{"compound": "LaY4Al2(10-11)", "space_group": "R-3m, no. 166", "system": "13.5 Å slab", "method": "HISS", "remark": "doubtful: it includes the strain energy of another functional's geometry", "surface energy [J/m²]": 1.03}
{"compound": "Hf2RuRh(110)", "space_group": "P4/mmm, no. 123", "system": "9.1 Å slab", "method": "BLYP", "work function [eV]": 3.48}
{"compound": "MgCoO3", "space_group": "R-3", "system": "(0001) surface, 13.5 Å film", "method": "r2SCAN meta-GGA", "mean distance to the nearest neighbour [Å]": 1.876, "distance between the film's outermost nuclei [Å]": 11.24, "shortest distance between two atoms [Å]": 1.792}
{"compound": "Mo3VS5Se3", "space_group": "P3m1, no. 156", "method": "rVV10", "density of states within about 0.4 eV of the Fermi level [states/eV per atom]": 0.150, "spin polarisation near the Fermi level [%]": -30.61, "largest spin moment on one atom [μB]": 0.751}
{"compound": "MoIr3O8", "space_group": "R-3, no. 148", "system": "Cl_O defect (next to 3 Ir), 1 of 16 replaced", "method": "SCAN", "remark": "doubtful: it includes the strain energy of another functional's geometry", "substitution energy [eV]": 2.87}
{"compound": "Li2TiN2", "space_group": "P-3m1, no. 164", "method": "GW (G₀W₀@r²SCAN)", "calculated band gap [eV]": 1.84}
{"compound": "Mg2RhGa", "space_group": "P63/mmc, no. 194", "system": "Ga_Rh^{0} defect, 32-atom supercell, referenced to the pure elements", "method": "r²SCAN+SOC", "remark": "doubtful: it includes the strain energy of another functional's geometry", "defect formation energy [eV]": 0.66}
{"compound": "MgCo3Al2(110)", "space_group": "P4/mmm, no. 123", "system": "4.0 Å slab", "method": "PBEsol+SOC", "net moment [μB per atom]": 0.58}
{"compound": "TiTa2Ru4Al(110)", "space_group": "P4/mmm, no. 123", "system": "6.6 Å slab", "method": "DFT (PBEsol)", "work function [eV]": 4.75}
{"compound": "MnTe2S6", "space_group": "C2/m", "system": "neutral F interstitial, 27-atom cell", "method": "HSEsol", "calculated widest gap near the Fermi level [eV]": 0.508, "calculated gap between filled and empty levels [eV]": 0.508, "net spin moment of the cell [μB]": 10, "largest spin moment on one atom [μB]": 3.870}
{"compound": "In7P2Sb5", "space_group": "Cm", "system": "neutral Sb vacancy (site 1 of 5), 42-atom cell, from the pure elements", "method": "DFT (PBEsol)", "defect formation energy [eV]": 1.82}
{"compound": "AgCu7", "space_group": "I4/mmm", "system": "(100) surface, 7.3 Å film", "method": "EAM (force field)", "surface energy [J/m²]": 1.24}